Calculated properties

substitutional Zn at the B site with an adjacent H adatom in a freestanding h-BN monolayer by r²SCAN+rVV10 → ground-state charge for electron chemical potential at midgap 0.00 e
adjacent substitutional cobalt (on the tungsten site) and oxygen (on the selenium site) in free-standing monolayer 2H-WSe$_{2}$ by dielectric-dependent range-separated hybrid r²SCAN → ground-state charge for electron chemical potential at midgap 0.00 e, most positive stable charge state 1 e, most negative thermodynamically stable charge -2 e
free-standing 1T-SnS$_{2}$ monolayer with Zn replacing Sn beside a V_S by dielectric-dependent range-separated hybrid r²SCAN (remark: a charge is only barely stable) → ground-state charge for electron chemical potential at midgap 0.00 e, most positive stable charge state 2 e, most negative thermodynamically stable charge -2 e
single Pt adatom on a freestanding 1T-HfSe$_{2}$ monolayer by dielectric-dependent range-separated hybrid r²SCAN (remark: a charge is only barely stable) → ground-state charge for electron chemical potential at midgap 0.00 e, most positive stable charge state 2 e, most negative thermodynamically stable charge -2 e
free-standing 1T-HfS$_{2}$ monolayer with W replacing Hf beside a V_S by rev-vdW-DF2 (remark: a further charge may be stable) → ground-state charge for electron chemical potential at midgap 1 e
Re on In's site in free-standing monolayer InSe by hybrid DFT (HSE06) → ground-state charge for electron chemical potential at midgap 0.00 e, most positive stable charge state 1 e, most negative thermodynamically stable charge -1 e
Fe on Mo's site beside a vacancy of Se in free-standing monolayer 2H-MoSe2 by r²SCAN+rVV10 → ground-state charge for electron chemical potential at midgap 0.00 e
interstitial H inside the layer in free-standing monolayer GaS by rev-vdW-DF2 → ground-state charge for electron chemical potential at midgap 1 e
Sc adsorbed on free-standing single-layer 2H-MoTe$_{2}$ by r²SCAN+rVV10 → ground-state charge for electron chemical potential at midgap 1 e
vacancy of Pt beside an adatom of H in free-standing monolayer 1T-PtSe2 by rev-vdW-DF2 → ground-state charge for electron chemical potential at midgap 0.00 e
an adatom of In on free-standing monolayer 1T-ZrSe2 by r²SCAN+rVV10 → ground-state charge for electron chemical potential at midgap 1 e
substitutional P on the Cl site in freestanding BiOCl monolayer by r²SCAN+rVV10 (remark: a further charge may be stable) → ground-state charge for electron chemical potential at midgap 2 e